Simulation summary

Zn7Cu in P-6m2
functional: r2SCAN+rVV10
formation energy: -0.05 eV/atom